1. rhombohedral MgSb<sub>2</sub>Te<sub>4</sub> (R-3m): r²SCAN and r²SCAN+rVV10 electronic permittivity 19.9, ionic permittivity 52.2, refractive index 4.47, birefringence 0.815, reflectance below the gap 0.402, electronic polarisability 45.0 Å³ per formula unit
2. orthorhombic AgLaBaTe<sub>3</sub> (Cmcm): r²SCAN and r²SCAN+rVV10 electronic permittivity 7.56, ionic permittivity 7.32, refractive index 2.75, birefringence 0.131, reflectance below the gap 0.218, electronic polarisability 33.6 Å³ per formula unit
3. HgBeTe2 (Pna21): HSE06 electronic permittivity 8.60, refractive index 2.93, birefringence 0.114, reflectance below the gap 0.241, electronic polarisability 19.0 Å³ per formula unit
4. Ga4SiO8 (C2/m): r2SCAN electronic permittivity 3.47, ionic permittivity 7.12, refractive index 1.86, birefringence 0.069, reflectance below the gap 0.091, electronic polarisability 14.6 Å³ per formula unit
5. monoclinic CsHSO₄: r2SCAN electronic permittivity 2.27, ionic permittivity 3.73, refractive index 1.51, birefringence 0.034, reflectance below the gap 0.041, electronic polarisability 8.17 Å³ per formula unit
6. CoIn2GeO6 (R3): HSE06 electronic permittivity 4.15, refractive index 2.04, birefringence 0.061, reflectance below the gap 0.117, electronic polarisability 13.6 Å³ per formula unit
7. tetragonal SnHg<sub>2</sub>Se<sub>4</sub> (I-4): r²SCAN and r²SCAN+rVV10 electronic permittivity 9.52, ionic permittivity 7.66, refractive index 3.09, birefringence 0.064, reflectance below the gap 0.261, electronic polarisability 34.8 Å³ per formula unit
8. orthorhombic Y<sub>3</sub>La<sub>5</sub>O<sub>12</sub> (I2<sub>1</sub>2<sub>1</sub>2<sub>1</sub>): HSE06 electronic permittivity 3.68, refractive index 1.92, birefringence 0.003, reflectance below the gap 0.099, electronic polarisability 38.5 Å³ per formula unit